amorphous Ga₂O₃, Ga atom (bonded to 4 O at 1.79 to 1.92 Å), defect-free, quenched sample 8 by LAK on r²SCAN geometries (remark: such values missed their lab check; a learned potential made the glass) => ⁷¹Ga quadrupole coupling constant (C_Q) 14.7 MHz
amorphous indium gallium oxide with an atomic In:Ga ratio of 1:5, Ga atom (bonded to 4 O; 2.91 Å from the defect) at interstitial H (charge -1; as H on metal; nearest metals In at 1.8 Å, Ga at 2.5 Å, Ga at 2.7 Å, Ga at 2.9 Å and Ga at 3.0 Å) by r2SCAN (remark: such values missed their lab check; a learned potential made the glass; usually not the lowest form at this charge) => ⁷¹Ga quadrupole coupling constant (C_Q) 10.8 MHz, quadrupolar asymmetry parameter η_Q 0.59
amorphous Ga-Zn oxide (Ga:Zn = 5:1), Ga atom (bonded to 5 O; 2.90 Å from the defect) at an O vacancy holding two H (charge +2; as one H on metal and a hydroxyl; the missing O was bonded to 3 Ga; nearest metals Ga at 1.8 Å, Ga at 2.0 Å, Ga at 2.2 Å, Ga at 3.1 Å and Zn at 3.6 Å) by r2SCAN (remark: such values missed their lab check; a learned potential made the glass) => ⁷¹Ga quadrupole coupling constant (C_Q) 20.6 MHz, quadrupolar asymmetry parameter η_Q 0.06
amorphous indium gallium oxide with an atomic In:Ga ratio of 1:2, Ga atom (bonded to 4 O; 3.43 Å from the defect) at an O vacancy (charge 0; the missing O was bonded to 3 Ga; nearest metals Ga at 1.6 Å, Ga at 2.0 Å, Ga at 2.1 Å, In at 3.3 Å and Ga at 3.4 Å) by HSE06 on r²SCAN geometries (remark: such values missed their lab check; a learned potential made the glass; includes a lasting rearrangement of the glass) => ⁷¹Ga quadrupole coupling constant (C_Q) 20.5 MHz
amorphous In-Ga-Zn-O (In:Ga:Zn = 1:1:2), Ga atom (bonded to 6 O; 3.65 Å from the defect) at interstitial H (charge +1; as a hydroxyl; nearest metals Zn at 2.5 Å, Zn at 2.5 Å, In at 2.7 Å, In at 2.7 Å and In at 2.7 Å) by r2SCAN (remark: such values missed their lab check; a learned potential made the glass; includes a lasting rearrangement of the glass) => ⁷¹Ga quadrupole coupling constant (C_Q) 13.0 MHz, quadrupolar asymmetry parameter η_Q 0.65
amorphous In-Ga-Zn-O (In:Ga:Zn = 1:4:1), Ga atom (bonded to 4 O; 3.74 Å from the defect) at an O vacancy holding one H (charge +1; as H on metal; the missing O was bonded to 2 Ga and 1 Zn; nearest metals Ga at 1.9 Å, Ga at 1.9 Å, Zn at 2.3 Å, Zn at 3.6 Å and Zn at 3.7 Å) by LAK on r²SCAN geometries (remark: such values missed their lab check; a learned potential made the glass) => ⁷¹Ga quadrupole coupling constant (C_Q) 21.9 MHz
amorphous Ga-Zn oxide (Ga:Zn = 2:1), Ga atom (with a share of the trapped electrons; neighbours O at 1.88, 1.91 and 2.04 Å; nearest metal Zn at 2.37 Å; 5.64 Å from the defect) at interstitial H (charge -1; as a hydroxyl; nearest metals Ga at 2.4 Å, Ga at 2.4 Å, Ga at 2.6 Å, Ga at 2.9 Å and Ga at 3.0 Å) by r2SCAN (remark: such values missed their lab check; a learned potential made the glass; metals trap two of the electrons; includes a lasting rearrangement of the glass) => ⁷¹Ga quadrupole coupling constant (C_Q) -29.1 MHz, quadrupolar asymmetry parameter η_Q 0.67
amorphous In-Ga-Zn-O (In:Ga:Zn = 1:2:1), Ga atom (with a share of the trapped electrons; neighbours O at 1.91, 1.91 and 1.95 Å; nearest metal Ga at 2.48 Å; 1.52 Å from the defect) at an O vacancy (charge 0; the missing O was bonded to 1 In and 2 Ga; nearest metals Ga at 1.5 Å, Ga at 1.8 Å, In at 2.9 Å, In at 2.9 Å and Zn at 3.2 Å) by LAK on r²SCAN geometries (remark: such values missed their lab check; a learned potential made the glass) => ⁷¹Ga quadrupole coupling constant (C_Q) -25.6 MHz, quadrupolar asymmetry parameter η_Q 0.58
amorphous Ga-Zn oxide (Ga:Zn = 1:2), Ga atom (bonded to 4 O; 3.81 Å from the defect) at an O vacancy (charge +2; the missing O was bonded to 1 Ga and 3 Zn; nearest metals Zn at 2.5 Å, Zn at 2.7 Å, Zn at 2.8 Å, Zn at 2.9 Å and Ga at 3.0 Å) by HSE06 on r²SCAN geometries (remark: such values missed their lab check; a learned potential made the glass; includes a lasting rearrangement of the glass; the sign means little, as η is near 1) => ⁷¹Ga quadrupole coupling constant (C_Q) 11.5 MHz
amorphous InGaZnO₄, Ga atom (bonded to 4 O; 3.49 Å from the defect) at an O vacancy (charge +2; the missing O was bonded to 1 In, 1 Ga and 2 Zn; nearest metals Zn at 2.2 Å, Zn at 2.4 Å, Ga at 2.5 Å, In at 2.6 Å and Ga at 3.5 Å) by r2SCAN (remark: such values missed their lab check; a learned potential made the glass) => ⁷¹Ga quadrupole coupling constant (C_Q) -16.2 MHz, quadrupolar asymmetry parameter η_Q 0.25
amorphous gallium zinc oxide with an atomic Ga:Zn ratio of 1:5, Ga atom (bonded to 4 O; 2.62 Å from the defect) at interstitial H (charge +1; as a hydroxyl; nearest metals Ga at 2.4 Å, Zn at 2.4 Å, Zn at 2.5 Å, Ga at 2.6 Å and Zn at 2.7 Å) by HSE06 on r²SCAN geometries (remark: such values missed their lab check; a learned potential made the glass) => ⁷¹Ga quadrupole coupling constant (C_Q) 10.3 MHz
amorphous In-Ga-Zn oxide (In:Ga:Zn = 1:3:2), Ga atom (bonded to 4 O; 3.77 Å from the defect) at an O vacancy (charge 0; the missing O was bonded to 1 Ga and 3 Zn; nearest metals Zn at 1.2 Å, Ga at 1.4 Å, Zn at 3.0 Å, Zn at 3.2 Å and Ga at 3.2 Å) by LAK on r²SCAN geometries (remark: such values missed their lab check; a learned potential made the glass; includes a lasting rearrangement of the glass) => ⁷¹Ga quadrupole coupling constant (C_Q) -17.2 MHz
amorphous In-Ga-Zn-O (In:Ga:Zn = 10:1:1), Ga atom (bonded to 5 O; 3.50 Å from the defect) at interstitial H (charge -1; as H on metal; nearest metals In at 1.8 Å, Zn at 2.7 Å, In at 2.9 Å, In at 3.3 Å and Ga at 3.3 Å) by r2SCAN (remark: such values missed their lab check; a learned potential made the glass; the structure isn't a minimum in HSE06; usually not the lowest form at this charge) => ⁷¹Ga quadrupole coupling constant (C_Q) 22.5 MHz, quadrupolar asymmetry parameter η_Q 0.49
amorphous gallium zinc oxide with an atomic Ga:Zn ratio of 1:1, Ga atom (bonded to 5 O at 1.89 to 2.07 Å), defect-free, quenched sample 8 by r²SCAN with semicore states (remark: such values missed their lab check; a learned potential made the glass) => ⁷¹Ga quadrupole coupling constant (C_Q) 8.0 MHz
amorphous In-Ga-Zn-O (In:Ga:Zn = 2:3:1), Ga atom (bonded to 4 O; to 5 O without the defect; 2.84 Å from the defect) at an O vacancy holding one H (charge +1; as H on metal; the missing O was bonded to 1 In and 2 Ga; nearest metals Ga at 1.8 Å, In at 1.9 Å, Ga at 2.8 Å, Ga at 3.3 Å and Ga at 3.4 Å) by HSE06 on r²SCAN geometries (remark: such values missed their lab check; a learned potential made the glass) => ⁷¹Ga quadrupole coupling constant (C_Q) -27.9 MHz
amorphous In-Ga-Zn oxide (In:Ga:Zn = 2:1:2), Ga atom (bonded to 4 O; 2.64 Å from the defect) at interstitial H (charge -1; as a hydroxyl; nearest metals Ga at 2.3 Å, Ga at 2.5 Å, Ga at 2.6 Å, Zn at 2.6 Å and In at 2.6 Å) by r2SCAN (remark: such values missed their lab check; a learned potential made the glass; metals trap two of the electrons, and in HSE06 such forms are almost never as stable as charge +1; includes a lasting rearrangement of the glass) => ⁷¹Ga quadrupole coupling constant (C_Q) 19.1 MHz, quadrupolar asymmetry parameter η_Q 0.79
amorphous In-Ga-Zn oxide (In:Ga:Zn = 4:1:1), Ga atom (bonded to 4 O; to 5 O without the defect; 2.31 Å from the defect) at an O vacancy (charge +2; the missing O was bonded to 3 In and 1 Ga; nearest metals Ga at 2.3 Å, In at 2.6 Å, In at 2.6 Å, In at 2.6 Å and Zn at 2.7 Å) by HSE06 on r²SCAN geometries (remark: such values missed their lab check; a learned potential made the glass) => ⁷¹Ga quadrupole coupling constant (C_Q) 18.9 MHz
amorphous In-Ga oxide (In:Ga = 1:1), Ga atom (bonded to 5 O; 3.67 Å from the defect) at an O vacancy holding two H (charge +2; as one H on metal and a hydroxyl; the missing O was bonded to 2 In and 1 Ga; nearest metals Ga at 1.8 Å, In at 2.3 Å, In at 2.9 Å, In at 3.7 Å and Ga at 3.7 Å) by r2SCAN (remark: such values missed their lab check; a learned potential made the glass) => ⁷¹Ga quadrupole coupling constant (C_Q) -13.8 MHz, quadrupolar asymmetry parameter η_Q 0.55
amorphous In-Ga-Zn oxide (In:Ga:Zn = 1:3:6), Ga atom (with a share of the trapped electrons; neighbours O at 1.88, 1.92 and 1.93 Å; nearest metal Zn at 2.51 Å; 1.66 Å from the defect) at an O vacancy holding one H (charge -1; as H on metal; the missing O was bonded to 1 In, 1 Ga and 2 Zn; nearest metals Zn at 1.5 Å, Ga at 1.7 Å, Zn at 2.0 Å, In at 2.6 Å and Ga at 3.5 Å) by r2SCAN (remark: such values missed their lab check; a learned potential made the glass; metals trap two of the electrons, and in HSE06 such forms are almost never as stable as charge +1) => ⁷¹Ga quadrupole coupling constant (C_Q) -20.8 MHz, quadrupolar asymmetry parameter η_Q 0.84
amorphous In-Ga-Zn oxide (In:Ga:Zn = 3:1:1), Ga atom (bonded to 4 O at 1.82 to 1.88 Å), defect-free, quenched sample 6 by LAK on r²SCAN geometries (remark: such values missed their lab check; a learned potential made the glass) => ⁷¹Ga quadrupole coupling constant (C_Q) -10.9 MHz
amorphous In-Ga-Zn-O (In:Ga:Zn = 3:2:1), Ga atom (bonded to 4 O; 3.39 Å from the defect) at an O vacancy holding one H (charge -1; as H on metal; the missing O was bonded to 2 In and 1 Ga; nearest metals In at 1.9 Å, In at 2.1 Å, Ga at 2.4 Å, Ga at 3.3 Å and Ga at 3.4 Å) by HSE06 on r²SCAN geometries (remark: such values missed their lab check; a learned potential made the glass; it may ionize in a larger cell; metals trap two of the electrons, and in HSE06 such forms are almost never as stable as charge +1) => ⁷¹Ga quadrupole coupling constant (C_Q) 24.7 MHz
amorphous indium gallium oxide with an atomic In:Ga ratio of 3:1, Ga atom (bonded to 4 O; 2.31 Å from the defect) at interstitial H (charge -1; as a hydroxyl; nearest metals Ga at 2.3 Å, In at 2.7 Å, In at 2.8 Å, In at 2.9 Å and In at 3.1 Å) by LAK on r²SCAN geometries (remark: such values missed their lab check; a learned potential made the glass; metals trap two of the electrons, and in HSE06 such forms are almost never as stable as charge +1; includes a lasting rearrangement of the glass) => ⁷¹Ga quadrupole coupling constant (C_Q) -20.9 MHz
amorphous In-Ga-Zn-O (In:Ga:Zn = 3:1:2), Ga atom (bonded to 4 O; 4.00 Å from the defect) at interstitial H (charge -1; as H on metal; nearest metals Zn at 1.6 Å, Zn at 1.8 Å, Zn at 3.0 Å, Zn at 3.6 Å and Ga at 3.7 Å) by HSE06 on r²SCAN geometries (remark: such values missed their lab check; a learned potential made the glass; usually not the lowest form at this charge; includes a lasting rearrangement of the glass) => ⁷¹Ga quadrupole coupling constant (C_Q) -15.4 MHz
amorphous In-Ga oxide (In:Ga = 2:1), Ga atom (bonded to 6 O; 3.41 Å from the defect) at an O vacancy holding one H (charge -1; as H on metal; the missing O was bonded to 2 In and 1 Ga; nearest metals Ga at 1.5 Å, In at 2.0 Å, In at 2.6 Å, In at 3.2 Å and Ga at 3.2 Å) by LAK on r²SCAN geometries (remark: such values missed their lab check; a learned potential made the glass; it may ionize in a larger cell; metals trap two of the electrons, and in HSE06 such forms are almost never as stable as charge +1; the sign means little, as η is near 1) => ⁷¹Ga quadrupole coupling constant (C_Q) 13.0 MHz